Calculated properties

## PtPdNi$_2$Si$_2$ (#99), Cu$_\text{Ni}$, 1 out of 8
r2SCAN+rVV10 results
substitution energy: 1.15 eV

## NiBi$_2$O$_6$ (001) surface (#136), 4.9 Å slab
HSE06 results
remark: doubtful
calculated band gap: 0.57 eV

## stannite Cu$_2$HgSnSe$_4$, B$_\text{Sn}$, 1 out of 4
LDA results
remark: doubtful: it includes the strain energy of another functional's geometry
substitution energy: 1.14 eV

## Sc$_2$Pt$_7$RhIn$_6$ (#6)
r2SCAN results
remark: doubtful: the cells may differ in a second way, such as a distortion that only some of them made, so their differences needn't come from the stated change
density of states within about 0.4 eV of the Fermi level: 0.385 states/eV per atom

## Mg4AlNbO8 (F-43m)
HSE06 results
calculated widest gap near the Fermi level: 5.345 eV
calculated gap between filled and empty levels: 5.345 eV

## Pb$_5$CdSe$_6$ (#12)
HSE06 results
calculated smallest direct gap: 1.253 eV

## Pt$_2$Si (#139), Sn$_\text{Pt}$, 1 out of 16
MS0 results
remark: doubtful
substitution energy: 3.28 eV

## TaMoS$_3$Te (#10), In$_\text{Mo}$, 1 out of 4
r2SCAN+D3(BJ) results
lattice constant a: 5.818 Å
lattice constant b: 3.409 Å
lattice constant c: 12.90 Å
mean distance from the doped site to its 6 nearest neighbours: 2.655 Å
change in volume per atom: 5.215 %

## TiAl$_3$N$_4$ (100) surface (#139), 4.1 Å slab
HSE03 results
work function: 2.11 eV

## Fe2CrCSn (P4/mmm)
PBEsol results
elastic constant C13: 113.4 GPa
elastic constant C33: 485.4 GPa
elastic constant C44: 99.04 GPa
largest spin moment on one atom: 1.065 μB
Poisson's ratio (Hill average): 0.258

## K2NiF4-type Ca$_2$SiO$_4$ (#139), W$_\text{Ca}$, 1 out of 10
vdW-DF2 results
remark: doubtful: it includes the strain energy of another functional's geometry
substitution energy: 9.47 eV

## MgSc$_2$Zn (110) surface (#123), 7.0 Å slab
r2SCAN results
mean distance to the nearest neighbour: 2.893 Å
distance between the film's outermost nuclei: 4.699 Å
shortest distance between two atoms: 2.807 Å